{"compound": "(100) Ag2CuInSe4 surface", "space_group": "I-42m", "system": "14.2 Å film", "method": "optB88-vdW", "remark": "doubtful: it includes the strain energy of another functional's geometry", "surface energy γ [J m⁻²]": 0.43}
{"compound": "(001) CrCu8 surface", "space_group": "I4/mmm", "system": "5.4 Å film", "method": "HSE06 hybrid DFT", "remark": "doubtful: it includes the strain energy of another functional's geometry", "surface energy γ [J m⁻²]": 1.37}